Computed values

PET-MAD-S 1.6 (machine-learned potential) predicts that ZrInAl2 (I-4m2, #119) has a K0 of 93 GPa. r2SCAN meta-GGA predicts that GeSe2 (germanium(IV) selenide) (I-42d, #122) has a calculated largest spacing between adjacent energy levels near the Fermi level of 1.989 eV and a calculated energy gap between occupied and unoccupied states of 1.989 eV. As measured, GeSe2 (amorphous) has an optical gap of 2.24 eV (298 K, approximate). HISS predicts that Zr3VC2 (P63/mmc) (remark: not the ground state) has a D(E) averaged from about 0.4 eV below to about 0.4 eV above EF of 0.356 states/eV per atom, a spin polarization near the Fermi level of -12.53 % and a highest spin moment of any atom of 2.394 Bohr magnetons. SCAN+rVV10 predicts that Ca2SnBiO6 (R3, #146) has a D(E) averaged from about 0.4 eV below to about 0.4 eV above EF of 0.209 states/eV per atom. r2SCAN meta-GGA predicts that a neutral Ir vacancy (site 3 of 3) in Mo2CrIr5 (Amm2) (32-atom cell, from the pure elements) has a ΔEf of 3.35 eV. DFT (PBEsol) gives CaCuAl (I4/mmm, #139) an elastic stiffness coefficient c33 of 91.45 GPa, an elastic stiffness coefficient c44 of 29.09 GPa, a ν (Hill average) of 0.234, a longitudinal sound velocity vl (polycrystalline) of 5.333 km s⁻¹, a transverse wave speed cT in a polycrystalline solid of 3.144 km s⁻¹ and a Debye temperature (elastic) of 375.7 K. HSE06+D3(BJ) predicts that a Mo-on-W substitution (site 1 of 3) in TaW3Se7Te (P3m1, #156) (doped with 16.7% molybdenum) has a spin polarization near the Fermi level of -15.41 %, a M_tot per cell of 1.725 Bohr magnetons and a highest spin moment of any atom of 0.435 Bohr magnetons. r2SCAN+D3(BJ)-ATM gives the (100) surface of Y5InSe4 (I4/m) (9.2 Å film) a D(E) averaged from about 0.2 eV below to about 0.2 eV above EF of 0.403 states/eV per atom. r2SCAN meta-GGA gives AgBS2 (P21, #4) a formation enthalpy of -0.32 eV per atom. DFT (PBEsol) gives a neutral native Pt interstitial in La2Ir3PtSn4 (P-4m2, #115) (30-atom supercell, referenced to the pure elements) a ΔEf of 0.53 eV. r2SCAN+D3(BJ) predicts that the (100) LaOsGe3 surface (I4mm, #107) (13.2 Å thin film) has a D(E) averaged from about 0.2 eV below to about 0.2 eV above EF of 0.416 states/eV per atom. DFT (PBEsol) gives a (100) film of Cs2MoOF5 (about 10 Å thick ({110} on the underlying cubic axes), with Br for the outermost F) a net magnetic moment μ of 0.11 μ_B/atom.